With the mean of r2SCAN and BEEF-vdW, we obtain for oxygen on the Re(0001)-supported Ru monolayer following 30 L O₂ exposure at 200 K (remark: a saddle wasn't confirmed) an adsorption energy of the last O atoms of -1.99 eV and a mean O adsorption energy of -2.35 eV.

With r2SCAN (our DFT code, on a learned potential's structure, mesh ang: 32), we obtain for the Cu Σ5(310) grain boundary co-doped with one S atom in void 1 and one O atom in place of Cu at the roomy site a segregation energy per defect of -1.02 eV and a boundary energy of -0.65 J/m².

With HSE06 + SOC, we obtain for the P_Si defect coordinated to 6 Ti and 2 Si at site 3 in plane 1 of Si/a-Ti₀.₅₀Si₀.₅₀ junction sample 11 a segregation energy from the bulk of -1.10 eV and a shift of the electron barrier of -0.043 eV.

Calculations on B for Si in the film (site 1, with 1 Y and 3 Si as neighbours) at a contact of amorphous Y0.33Si0.67 on Si, sample 4 with HSE06 + SOC yield a segregation energy from the bulk of -0.72 eV and a shift of the electron barrier of 0.061 eV.

With HSE06 (our DFT code, unrelaxed, k points: 2, spin: True, spin orbit: False), we obtain for the Sb_Si defect coordinated to 4 Co and 2 Si at site 3 in plane 1 of Si/a-Co₀.₅₀Si₀.₅₀ junction sample 2 a segregation energy from the bulk of -0.99 eV and a shift of the electron barrier of -0.160 eV.

Calculations on O₂/Pd(111) with 3/8 ML coadsorbed oxygen (distant from the pair) with BEEF-vdW (Quantum ESPRESSO) yield a O2 dissociation barrier of 0.61 eV, a O2 dissociative adsorption energy of -0.19 eV and a work function before O2 arrives of 6.36 eV.

With BEEF-vdW (VASP, free layers: 3, k points: 12, layers: 6), we obtain for the O/Pt(111) system at an applied strain of +5% a O adsorption energy at 1/4 ML of -1.32 eV and a change in work function at 1/4 ML of 0.20 eV.

With r2SCAN (our DFT code, on VASP's structure, k points: 4), we obtain for S replacing Ge in layer 3 at an amorphous Ti₀.₆₂(Si,Ge)0.38 contact to Si₀.₅Ge₀.₅ (sample 3, site 3, nearest neighbours: 1 Ti, 1 Ge, 2 Si) a segregation energy from the bulk of -2.23 eV and a shift of the electron barrier of -0.390 eV.

Calculations on the Si diffusion step along the Si(I)-O-Si(IV) bridge at the Si(110)-SiO₂ boundary (structure A, across 28, 150° Si-O-Si angle) with HSE06 yield a formation energy relative to the atom in crystalline Si of 2.24 eV, an energy change in the hop of 1.07 eV and a migration barrier of 2.49 eV.

With CCSD(T) at the basis limit, we obtain for the insertion of Ga(CH3) into H3C-SiH3 an insertion barrier of 139.45 kJ/mol, a reaction energy of -58.50 kJ/mol and a singlet-triplet gap of the attacker of 222.51 kJ/mol.

Calculations on Sb hopping along Si⁰-Si²⁺-O at a Si(110)/SiO2 interface, model A (entry 66: Si-Si 2.34 Å, Si-O-Si 151°) with PET-MAD (a learned potential) yield a migration barrier of 1.06 eV.

With PET-MAD (a learned potential), we obtain for a Σ27(115) copper grain boundary with sulfur replacing the host atom at the spacious site a segregation energy per defect of 0.0200 eV, a boundary energy of 0.79 J/m² and an excess volume of 1.25 Å.